Calculated properties

According to r2SCAN+rVV10, isopropoxodimethylaluminium adsorbed on a full inhibitor layer of butanethiol (bound by BuSH → C4H9* + S* + ½ H2; 2.7 per nm²) on clean (110) facet of W (lateral cell area: 1.48 nm²) has a shortest distance from the molecule's Al to an inhibitor's S of 2.63 Å, a height of the precursor Al atom above the topmost heavy atom of the undisturbed layer of -0.1 Å and an adsorbate net charge from Bader analysis of -0.02 e.